Simulation summary

Crystal & System & Theory & Remark & O K-edge XAS onset shift vs. the same atom in the defect-free structure [eV] & O K-edge XANES centroid shift (same atom, with defect minus without) [eV] \\
\hline
a-In–Ga–Zn–O with cation ratio In:Ga:Zn = 2:1:2 & O atom (neighbours Ga at 1.88 Å (which has 4 O), In at 2.06 Å (4 O), In at 2.23 Å (6 O); 1.68 Å from the defect) at an O vacancy (charge +2; the missing O was bonded to 1 In, 1 Ga and 1 Zn; nearest metals Ga at 1.9 Å, Zn at 2.0 Å, In at 2.6 Å, Ga at 3.3 Å and Ga at 3.3 Å) & LAK with a full core hole on r2SCAN geometries & such values missed their lab check; a learned potential made the glass; includes a lasting rearrangement of the glass & -0.02 & -0.04 \\
a-In–Ga–Zn–O with cation ratio In:Ga:Zn = 10:1:1 & O atom (neighbours In at 2.08 Å (which has 3 O), In at 2.12 Å (5 O), In at 2.26 Å (5 O), In at 2.52 Å (6 O); 2.87 Å from the defect) at an O vacancy (charge 0; the missing O was bonded to 4 In; nearest metals In at 1.4 Å, In at 2.1 Å, In at 2.2 Å, In at 2.5 Å and In at 3.8 Å) & r2SCAN with a full core hole & such values missed their lab check; a learned potential made the glass; it may ionize in a larger cell & -0.84 & -0.24 \\
a-In–Ga–Zn–O with cation ratio In:Ga:Zn = 1:1:2 & O atom (neighbours Zn at 1.96 Å (which has 3 O), Ga at 2.03 Å (3 O), In at 2.13 Å (5 O), Zn at 2.19 Å (4 O); 2.96 Å from the defect) at an O vacancy (charge 0; the missing O was bonded to 2 In, 1 Ga and 1 Zn; nearest metals Ga at 1.6 Å, In at 1.9 Å, Zn at 2.3 Å, In at 2.7 Å and Ga at 3.0 Å) & r2SCAN with a full core hole & such values missed their lab check; a learned potential made the glass; includes a lasting rearrangement of the glass & -0.40 & -0.27 \\
amorphous Ga-Zn oxide (Ga:Zn = 1:1) & O atom (neighbours Ga at 1.91 Å (which has 4 O), Ga at 1.92 Å (4 O), Ga at 1.98 Å (4 O); 2.19 Å from the defect) at an O vacancy (charge +2; the missing O was bonded to 3 Ga; nearest metals Ga at 1.8 Å, Ga at 1.8 Å, Ga at 2.3 Å, Zn at 3.3 Å and Zn at 3.4 Å) & r2SCAN with half a core hole & such values missed their lab check; a learned potential made the glass; includes a lasting rearrangement of the glass & 0.22 & -0.33 \\
a-In–Ga–Zn–O with cation ratio In:Ga:Zn = 1:3:6 & O atom (neighbours Ga at 1.81 Å (which has 4 O), Zn at 1.90 Å (4 O), Zn at 1.97 Å (4 O); 2.46 Å from the defect) at an O vacancy (charge 0; the missing O was bonded to 2 Ga and 2 Zn; nearest metals Ga at 1.5 Å, Zn at 1.6 Å, Zn at 2.3 Å, Ga at 2.7 Å and Ga at 3.5 Å) & r2SCAN with half a core hole & such values missed their lab check; a learned potential made the glass & -0.54 & -0.22 \\
a-In–Ga–Zn–O with cation ratio In:Ga:Zn = 4:1:1 & O atom (neighbours In at 2.18 Å (which has 5 O), In at 2.26 Å (5 O), In at 2.31 Å (6 O), In at 2.35 Å (5 O); 2.15 Å from the defect) at an O vacancy (charge +2; the missing O was bonded to 2 In and 1 Zn; nearest metals Zn at 1.9 Å, In at 1.9 Å, In at 2.3 Å, In at 3.1 Å and In at 3.2 Å) & r2SCAN with half a core hole & such values missed their lab check; a learned potential made the glass & 0.01 & -0.38 \\
Ga2O3 with an amorphous structure & O atom (neighbours Ga at 1.90 Å (which has 4 O), Ga at 1.94 Å (4 O), Ga at 1.98 Å (5 O); 1.47 Å from the defect) at an O vacancy (charge +2; the missing O was bonded to 4 Ga; nearest metals Ga at 2.1 Å, Ga at 2.1 Å, Ga at 2.3 Å, Ga at 2.4 Å and Ga at 3.1 Å) & r2SCAN with half a core hole & such values missed their lab check; a learned potential made the glass & -0.02 & -0.29 \\
a-In–Ga–Zn–O with cation ratio In:Ga:Zn = 1:2:1 & O atom (neighbours Zn at 1.87 Å (which has 4 O), Ga at 1.90 Å (3 O), In at 2.04 Å (5 O); 3.27 Å from the defect) at an O vacancy (charge 0; the missing O was bonded to 2 Ga and 1 Zn; nearest metals Zn at 1.6 Å, Ga at 1.7 Å, Ga at 2.3 Å, Ga at 2.8 Å and Zn at 3.7 Å) & LAK with a full core hole on r2SCAN geometries & such values missed their lab check; a learned potential made the glass & -0.16 & 0.22 \\